| Crystal | Space group | System | Functional | Density of states at the Fermi level [states/(eV atom)] |
|---|---|---|---|---|
| PtAl | P213 | free-standing 2.93 nm thick (100) film, 24 atomic layers, both faces Al/Pt-terminated and cut 0.92 Å above the next Al/Pt layer | r²SCAN | 0.119 |